First-principles data

formula	system	method	remark	s-channel spin population in the atom's projector augmented-wave sphere [electrons]	p component of the local spin magnetization in the PAW sphere [electrons]	local d spin magnetization in the PAW sphere [electrons]
amorphous In-Ga-O with In:Ga = 1:2	Ga atom (neighbours O at 1.88, 1.90, 1.94 and 2.13 Å; nearest metal In at 3.00 Å; 1.93 Å from the defect) at an O vacancy (charge +1; the missing O was bonded to 1 In and 2 Ga; nearest metals Ga at 1.5 Å, Ga at 1.9 Å, In at 2.4 Å, Ga at 3.5 Å and Ga at 3.5 Å)	r2SCAN	a learned potential made the glass; this form is never the stable one in HSE06	0.027	0.042	0.012